| formula | space group | system | functional | change in volume [%] |
|---|---|---|---|---|
| Ga4N3P | R3m, rhombohedral | P = 4 GPa | r2SCAN meta-GGA | -2.521 |
| MnNi2In3 | P4/mmm, tetragonal | P = 4.5 GPa | DFT (PBEsol) | -3.438 |
| TiReS4 | P-3m1, trigonal | P = 3 GPa | rev-vdW-DF2 | -6.219 |
| TiSe2 | P63mc | at 2 GPa | r²SCAN+D3(BJ) | -4.957 |
| NbMoS4 | R3m, rhombohedral | P = 3 GPa | r²SCAN+D3(BJ) | -5.092 |
| tetragonal CrB | I41/amd, tetragonal | P = 10 GPa | r2SCAN meta-GGA | -2.845 |
| AuAgCl6 | P312, trigonal | P = 0.5 GPa | HSE06 hybrid DFT | -2.282 |
| Y2W | I4/mmm | at 2 GPa | r2SCAN meta-GGA | -3.575 |
| Pt2B | Pnnm, orthorhombic | P = 16 GPa | r2SCAN meta-GGA | -5.537 |
| GePBr | P63mc, hexagonal | P = 2 GPa | r²SCAN+D3(BJ) | -5.557 |
| NaCuCdS2 | P3m1, trigonal | P = 1.5 GPa | HSE06 hybrid DFT | -3.048 |
| Ta4Pd | I4/m | at 10 GPa | r2SCAN meta-GGA | -4.329 |
| CrTi2HfN4 | R3m, rhombohedral | P = 4 GPa | DFT (PBEsol) | -1.357 |
| PtTiNb2S8 | P3m1 | at 4.5 GPa | r²SCAN+D3(BJ) | -7.988 |
| GeS2 | P42/nmc, tetragonal | P = 2 GPa | HSE06+D3 | -7.942 |
| RuCo3Ag | R3m, rhombohedral | P = 4 GPa | r2SCAN meta-GGA | -2.116 |